With r2SCAN, we obtain for a junction of two fcc Rh(111) electrodes with 7.1 N atoms per nm² between them (written from bottom to top, close-packed rows parallel, upper lead a twin of the lower) (remark: an idealized interface) a mean net Bader charge on interlayer N of -0.79 e and a d<sub>min</sub>(N-Rh) of 1.87 Å.
With r2SCAN, we obtain for the bcc W(110) / 3.5 N atoms per nm² / bcc W(110) junction (listed from the bottom up, close-packed rows parallel) (remark: an idealized interface) a mean net Bader charge on interlayer N of -1.50 e and a d<sub>min</sub>(N-W) of 2.04 Å.
Calculations on Si-terminated fluorite CoSi<sub>2</sub>(111) joined to a like-terminated fluorite CoSi<sub>2</sub>(111) slab through 11.4 × 10¹⁴ atoms cm⁻² of nitrogen (written from bottom to top, close-packed rows parallel, upper lead a twin of the lower) with r2SCAN (remark: an idealized interface; a lower structure may exist) yield a mean net Bader charge on interlayer N of -2.35 e, a d<sub>min</sub>(N-Si) of 1.71 Å and a d<sub>min</sub>(N-Co) of 2.07 Å.
With r2SCAN, we obtain for the bcc W(110) / about 5 Å of melt-quenched TaN / bcc W(110) junction (the lowest in energy of 3 small samples, listed from the bottom up, close-packed rows parallel) (remark: a learned potential made the glass; the film has reacted with the leads) a mean net Bader charge on interlayer N of -1.66 e and a mean net Bader charge on interlayer Ta of 1.53 e.
With r2SCAN, we obtain for a junction of two fcc Cu(111) electrodes with 12 N atoms per nm² between them (written from bottom to top, close-packed rows parallel, upper lead a twin of the lower) (remark: an idealized interface; a lower structure may exist) a mean net Bader charge on interlayer N of -1.32 e and a d<sub>min</sub>(N-Cu) of 1.84 Å.
Calculations on a melt-quenched TaN film of about 5 Å thickness between two fcc Ir(111) crystals (lowest-energy one of 3 small samples, layers from the bottom up, close-packed rows in parallel, electrodes twinned) with r2SCAN (remark: a learned potential made the glass) yield a mean net Bader charge on interlayer N of -1.57 e and a mean net Bader charge on interlayer Ta of 2.12 e.
Calculations on the C54 TiSi2(001) / about 5 Å of melt-quenched TaN / C54 TiSi2(001) junction (the lowest in energy of 3 small samples, listed from the bottom up, close-packed rows parallel, with a the shortest axis and c the longest) with r2SCAN (remark: a learned potential made the glass; the film is partly ordered; the film has reacted with the leads) yield a mean net Bader charge on interlayer N of -1.70 e and a mean net Bader charge on interlayer Ta of 1.66 e.
Calculations on a contact between two (110) faces of WSi<sub>2</sub> in the C11b structure separated by 7.1 nitrogen atoms per square nanometre (bottom-up layer sequence, 0° between close-packed rows) with r2SCAN (remark: an idealized interface; a lower structure may exist) yield a mean net Bader charge on interlayer N of -2.25 e, a d<sub>min</sub>(N-Si) of 1.71 Å and a d<sub>min</sub>(N-W) of 2.09 Å.